Simulation summary

Within MS-PBEl, the Mg3 Pd2 Pt1 Y3(10-10) surface (#189) (6.3 Å thin film) is found to have an electron work function of 3.04 eV.
Within hybrid DFT (HSE06), the (11-20) surface of MgCdHg3S5 (R3m) (8.3 Å film) is found to have a surface energy of 0.30 J/m².
the Nb1 Pd6 Pt2(001) surface (#12) (11.8 Å thin film) was studied in HSE12s, where its N(E) within ~0.2 eV of E_F equals 0.539 states/eV per atom.
Within DFT (LDA), the Ge1 S2 Sc3(11-20) surface (#164) (7.4 Å thin film) (remark: doubtful: it includes the strain energy of another functional's geometry) is found to have a surface energy of 1.46 J/m².
the As4 La5 P1(100) surface (#71) (4.3 Å thin film) was studied in HSE03+SOC (remark: doubtful: this k-mesh is coarse for a metal), where its ionization potential equals 3.63 eV.
Within MACE-MPA-0+D3(BJ) (machine-learned potential), a neutral native Fe interstitial (Fe_i) in As12 Fe4 Pr1 (#204) (34-atom supercell, referenced to the pure elements) is found to have an energy of formation of 1.03 eV.
Within DFT-PBEsol, neutral F in an interstitial position (F_i) in Mo1 O8 Si1 Y2 (#5) (24-atom supercell, referenced to the pure elements) (remark: doubtful: it relaxed to a cell whose proportions differ from the given one's by over 8%) is found to have an energy of formation of 0.78 eV.
Within PET-OMat-S (machine-learned potential), Ga2 Ir3 La3 (#63) is found to have an incompressibility of 83 GPa.
Within DFT (r2SCAN), Co1 Ru5 Sc6 (#71) is found to have a N(E) within ~0.4 eV of E_F of 0.800 states/eV per atom.
Within DFT-PBEsol, Hf3 Nb1 O10 Ti2 (#8) is found to have a N(E) within ~0.4 eV of E_F of 0.330 states/eV per atom, a spin polarization near the Fermi level of 40.47 % and a largest on-site spin moment of 0.861 μ_B.
Within DFT (r2SCAN), N at the O position (N_O) in Ag2 Ni1 O2 (#166) (dopant: N, 25%) is found to have a N(E) within ~0.4 eV of E_F of 0.258 states/eV per atom, a spin polarization near the Fermi level of 58.43 %, a net magnetic moment of the simulation cell (spin only) of 0.709 μ_B and a largest on-site spin moment of 0.747 μ_B.
Within DFT (r2SCAN), the Hf1 N2 Sc1(110) surface (#123) (11.2 Å thin film) is found to have an electron work function of 1.89 eV.
Within DFT (r2SCAN), K2PdHg2Cl8 (C2/m) is found to have a calculated band gap of 1.91 eV.
the Cs1 H3 Na2(010) surface (#71) (9.5 Å thin film) was studied in DFT-PBEsol, where its surface energy equals 0.22 J/m².
Within r2SCAN+D3(BJ), La1 Mg1 Sn1 (#194) is found to have a N(E) within ~0.4 eV of E_F of 0.500 states/eV per atom.
Within DFT (LDA), In at the Fe position (In_Fe) in B2 CoFe (1 of 16 replaced) is found to have a N(E) within ~0.4 eV of E_F of 1.016 states/eV per atom, a spin polarization near the Fermi level of -64.28 %, a net magnetic moment of the simulation cell (spin only) of 65.56 μ_B and a largest on-site spin moment of 2.592 μ_B.
Within HISS, TiB2 (P-3m1) is found to have a N(E) within ~0.4 eV of E_F of 0.101 states/eV per atom.
C2 Ga1 Mo2 Ti1 (#194) was studied in SG4, where its N(E) within ~0.4 eV of E_F equals 0.441 states/eV per atom.
Ca substituting for Mg in MgGa5 (R32) (25% Ca) was studied in DFT-PBEsol, where its a-axis lattice constant equals 5.155 Å, its c equals 14.35 Å, its mean dopant-site bond length (CN = 12) equals 3.035 Å and its relative change in volume per atom equals 1.879 %.
A neutral H vacancy in KPO2H2 (C2/c) (24-atom cell, from the pure elements) was studied in DFT (r2SCAN), where its energy of formation equals 1.44 eV.
Within MACE-MPA-0 (machine-learned potential), Ta1 Zn4 Zr5 (#123) (remark: without LO-TO splitting) is found to have a maximum zone-center phonon frequency (no LO-TO splitting) of 183 cm⁻¹.
Within DFT-PBEsol, Au2 Cu4 Pt3 (#12) is found to have a N(E) within ~0.4 eV of E_F of 0.500 states/eV per atom.
Within sX-LDA, the Cd2 Se1 Te1(100) surface (#129) (4.2 Å thin film) (remark: doubtful: this k-mesh is coarse for a metal) is found to have an EA of 4.23 eV.
Within hybrid DFT (HSE06), the Al1 As1 Ga1 P1(11-20) surface (#156) (7.8 Å thin film) is found to have an EA of 3.68 eV.
Within r2SCAN+SOC, Re substituting for V in A15 V3Ge (Pm-3n) (1 in 24) is found to have a N(E) within ~0.4 eV of E_F of 1.092 states/eV per atom.
Within DFT (r2SCAN), La2Ir2RuNi (C2/m) is found to have an atomic volume of 18.3 Å³/atom.
Within r2SCAN+SOC, Bi at the Ge position (Bi_Ge) in Ge2 Si1 Ti3 Zr3 (#157) (1 of 12 replaced) is found to have a N(E) within ~0.4 eV of E_F of 0.623 states/eV per atom.
Within DFT (r2SCAN), the Rh3 Sc1(111) surface (#221) (9.0 Å thin film) is found to have an electron work function of 4.27 eV.
Fe3 In4 (#12) was studied in hybrid DFT (HSE06) (remark: doubtful: it includes the strain energy of another functional's geometry), where its formation energy per atom equals 0.13 eV atom⁻¹.
Within r2SCAN+rVV10, a neutral Ni-on-Co antisite defect (Ni_Co) in Co1 Cu1 Ni1 O4 (#74) (28-atom supercell) is found to have a net magnetic moment of the simulation cell (spin only) of 1 μ_B and a largest on-site spin moment of 0.738 μ_B.
Within GAM, Au3 Fr1 Se2 (#12) is found to have an atomic volume of 37.7 Å³/atom.
Al1 Ga2 N4 Sc1 (#6) was studied in PET-MAD-S 1.6 (machine-learned potential), where its formation energy per atom equals -1.18 eV atom⁻¹.